Calculated properties

We ran r²SCAN+rVV10 on triclinic Pd(AsF<sub>6</sub>)<sub>2</sub> (P-1) and found that its barrier height for layer gliding is 6.33 meV/Å^2 and its sliding barrier ΔE<sub>slide</sub> (larger value if there are two inequivalent gaps) is 6.33 meV/Å^2.
We ran DFT-r2SCAN on the (001) facet of orthorhombic intermetallic CoAl<sub>4</sub> (Imma) (no spin) and found that its vacuum work function is 3.97 eV.